orthorhombic Zn<sub>2</sub>MgO<sub>3</sub> (space group Cmc2<sub>1</sub>), Cmc21 configuration, 56% heteroatomic pairs | GGA-PBE | relative energy taking the Cmc21 atomic ordering with 33% unlike-species pairs as zero: -2.755 meV per atom